DFT results

Task: estimate the HSE result for vanadium on W's site in free-standing monolayer WSe2 (2H) under 2% biaxial compression (remark: a hybrid suits the metal reservoir poorly; a lower bound, as the guest's own compounds aren't counted; not checked against measurements).
Answer: E_form of the neutral defect, W-rich, V reference: bcc bulk -0.20 eV and E_form of the neutral defect, Se-rich, V reference: bcc bulk -2.10 eV

Task: estimate the r2SCAN+rVV10 result for Cr on Mo's site in free-standing monolayer 2H-MoS2 (remark: a lower bound, as the guest's own compounds aren't counted; not checked against measurements).
Answer: E_form of the neutral defect, Mo-rich, Cr reference: bcc bulk 1.13 eV and E_form of the neutral defect, S-rich, Cr reference: bcc bulk -1.64 eV

Task: estimate the HSE result for substitutional Rh on the W site in freestanding 2H-WS2 monolayer (remark: a hybrid suits the metal reservoir poorly; not checked against measurements).
Answer: neutral-state formation energy (reference phases: FCC Rh, BCC W) 3.72 eV